## Fe(CO)5 adsorbed on α-cristobalite SiO2(101) with 4.9 single silanols per nm², coverage 0.61 per nm², intact
r²SCAN+rVV10 results
shortest nonbonded distance from adsorbate O to surface H: 2.45 Å

## amorphous InGaZnO4 of low density (5.24 g/cm³), In atom (neighbours O at 2.06, 2.10, 2.15 and 2.16 Å; nearest metal Zn at 2.91 Å; 1.86 Å from the defect) at an O vacancy holding one H (charge 0; as H on metal; the missing O was bonded to 1 In and 2 Zn; nearest metals Zn at 1.8 Å, In at 1.9 Å, Zn at 2.1 Å, Zn at 2.5 Å and Zn at 3.2 Å)
HSE06 on r²SCAN geometries results
remark: not checked against measurements; a learned potential made the glass; this method's Ga and In couplings were 30 to 70% too small in two measured radicals; the isotropic part lacks core polarization; this form is never the stable one in HSE06
isotropic ¹¹⁵In hyperfine coupling: 1049 MHz
principal ¹¹⁵In hyperfine value (smallest in size): 993 MHz
principal ¹¹⁵In hyperfine value (middle in size): 1000 MHz
principal ¹¹⁵In hyperfine value (largest in size): 1155 MHz